Simulation summary

Sc2Ni3Rh3 in Pmmm by r²SCAN -> net magnetization 0.3 μB per atom
KPt$_{4}$Ge$_{4}$ in I422, No. 97 by r²SCAN -> interband contribution to ε$_{2}$ at 0.5 eV 13, interband contribution to ε$_{2}$ at 0.75 eV 10, interband contribution to ε$_{2}$ at 1 eV 12, interband contribution to ε$_{2}$ at 1.25 eV 10, interband contribution to ε$_{2}$ at 1.5 eV 10, interband contribution to ε$_{2}$ at 2 eV 16
SrCu$_{2}$In$_{5}$ in Immm, No. 71 by r²SCAN -> mean Bader charge on strontium atoms 1.40 e, mean Bader charge on copper atoms -0.49 e, mean Bader charge on indium atoms -0.08 e
ScZr$_{3}$Ir$_{4}$ in Pmmm, No. 47 by r²SCAN -> optical reflectivity R at 450 nm 46 %, optical reflectivity R at 550 nm 51 %, optical reflectivity R at 633 nm 53 %, optical reflectivity R at 650 nm 54 %
Zr$_{3}$CoRu$_{2}$ in P4/mmm, No. 123 by r²SCAN -> ρ × λ (worst axis) 15.3 ×10⁻¹⁶ Ω m², current spin polarization 7 %
NaTl$_{2}$InI$_{4}$ in P2/m, No. 10 by r2SCAN+rVV10 -> closest Na–I contact distance 3.27 Å, closest In–I contact distance 3.39 Å, closest Tl–I contact distance 3.43 Å
RbTlMnBr4 in P21/m by HSE06 -> largest unsigned sphere-projected magnetic moment among manganese sites 4.39 Bohr magnetons
RbBaSiO$_{3}$(OH) in P2$_{1}$, No. 4 by r²SCAN -> CBM effective mass 0.48 m_e